Simulation summary

We ran r²SCAN+rVV10 on InGaAs2(100) [zincblende (110)] with an AgCoO2(10-10) overlayer and found that its work per unit area to separate the interface into two free surfaces is 0.992 J/m², its shortest film–substrate distance is 1.94 Å and its interface dipole (ID) is 0.0874 eV.